Task: estimate the r²SCAN result for GaAu3Mg4 (P4/mmm).
Answer: density of electronic states g(E) within roughly 0.2 eV on either side of the Fermi level 0.269 states/eV per atom